La1 Ni1 O6 Te1 (space group No. 5), at a temperature of 600 K by r²SCAN+U -> median free path (heat carriers) 11 nm, median speed (heat carriers) 3.0 km/s, median lifetime (heat carriers) 3.8 ps
Co2 I1 Tb2 (space group No. 194) by r²SCAN -> mean phonon frequency (Tb) 90 cm-1, mean phonon frequency (Co) 175 cm-1, mean phonon frequency (I) 82 cm-1
Al1 S3 Y1 (space group No. 62), negative charge carriers (e⁻) by r²SCAN+SOC -> Seebeck coefficient at 300 K (doping 1e+18 per cm³) -602 μV/K, Seebeck coefficient at 300 K (doping 1e+19 per cm³) -405 μV/K, Seebeck coefficient at 300 K (doping 1e+20 per cm³) -217 μV/K, Seebeck coefficient at 300 K (doping 1e+21 per cm³) -83 μV/K
Cu2CdSnSe2S2 (space group Fmm2), at 300 K by r²SCAN -> lattice thermal conductivity within one 100 nm grain (a) 2.2 W/(m K), lattice thermal conductivity within one 100 nm grain (b) 2.3 W/(m K), lattice thermal conductivity within one 100 nm grain (c) 1.6 W/(m K)
Sr3AlSbO7 (space group I4mm) by r²SCAN -> static dielectric constant 15.6
Lu1 Ni1 O3 (space group No. 14) by r²SCAN+U (remark: may be too low, without LO-TO splitting) -> highest phonon frequency 608 cm-1
C2H6ClCuSe (space group P21/c) by r²SCAN+rVV10 -> rms displacement along one axis at 298 K (Cu) 0.172 Å, rms displacement along one axis at 298 K (C) 0.183 Å, rms displacement along one axis at 298 K (H) 0.261 Å, rms displacement along one axis at 298 K (Se) 0.146 Å, rms displacement along one axis at 298 K (Cl) 0.178 Å
Ba4 Ga1 O8 Sb1 (space group No. 65) by r²SCAN (remark: without LO-TO splitting) -> highest zone-center phonon frequency 680 cm⁻¹